## TiCl + I⁺ + 2e⁻ channel in the electron ionization of gas-phase TiClI
ωB97M-V//ωB97X-D3(BJ) results
remark: not checked against measurements; includes a large, rough spin-orbit shift
thermochemical threshold energy at 0 K: 13.84 eV

## gas-phase ion-pair formation e⁻ + TaEtCl3 → TaEtCl2⁺ (rearranged) + Cl⁻ + e⁻
ωB97M-V//ωB97X-D3(BJ) results
remark: not checked against measurements
thermochemical threshold energy at 0 K: 7.77 eV

## electron-induced dipolar dissociation of gaseous RuCl₃Br into Br⁻ and RuCl₃⁺
r2SCAN-D4//ωB97X-D3(BJ) results
remark: not checked against measurements; a ground state's spin is unsure
thermochemical threshold energy at 0 K: 8.08 eV

## gas-phase dissociative attachment (e + Co(SiCl₃)(CO)₄ → SiCl₃⁻ + Co(CO)₄)
r2SCAN-D4//ωB97X-D3(BJ) results
remark: not checked against measurements; the double hybrid and the other functionals disagree
thermochemical threshold energy at 0 K: -0.10 eV

## reaction (COF)₂(g) + e⁻ → FCO⁺(g) + FCO(g) + 2e⁻, parent molecule: oxalyl fluoride
ωB97M-V//ωB97X-D3(BJ) results
thermochemical threshold energy at 0 K: 13.01 eV

## the gas-phase dissociative electron attachment e⁻ + Ir(Me-amd)(C2H4) → Ir(Me-amd)⁻ (rearranged) + C2H4, Me-amd: N,N'-dimethylacetamidinato
B2GP-PLYP-D3(BJ)//ωB97X-D3(BJ) results
remark: not checked against measurements; includes a large, rough spin-orbit shift; spin-contaminated
thermochemical threshold energy at 0 K: 2.05 eV

## IrOBr₃⁻ + Br dissociation channel of electron attachment to an isolated IrOBr₄ molecule
CCSD(T)//ωB97X-D3(BJ) results
remark: not checked against measurements; some of this molecule's thresholds have a large triples correction; spin-contaminated
thermochemical threshold energy at 0 K: -2.69 eV

## gas-phase ion-pair formation e⁻ + SiH3(StBu) → SiH2(StBu)⁺ + H⁻ + e⁻
PBE0-D3(BJ)//ωB97X-D3(BJ) results
remark: not checked against measurements
thermochemical threshold energy at 0 K: 9.72 eV

## gas-phase dissociative ionization e⁻ + ScMe2 → ScMe⁺ + CH3 + 2 e⁻
CCSD(T)//ωB97X-D3(BJ) results
remark: not checked against measurements
thermochemical threshold energy at 0 K: 8.95 eV

## gas-phase dissociative ionization e⁻ + MgCl(NMe2) → Mg(NMe2) + Cl⁺ + 2 e⁻
B2GP-PLYP-D3(BJ)//ωB97X-D3(BJ) results
remark: not checked against measurements
thermochemical threshold energy at 0 K: 17.64 eV

## gas-phase dissociative electron attachment e⁻ + Ga(OEt)3 → Ga(OEt)2 + OEt⁻
PBE0-D3(BJ)//ωB97X-D3(BJ) results
remark: not checked against measurements
thermochemical threshold energy at 0 K: 2.03 eV

## gas-phase dissociative ionization e⁻ + n-C3F7OCH3 → CF3CF2CF2OCH2 + H⁺ + 2 e⁻, parent molecule: heptafluoropropyl methyl ether
PBE0-D3(BJ)//ωB97X-D3(BJ) results
thermochemical threshold energy at 0 K: 17.76 eV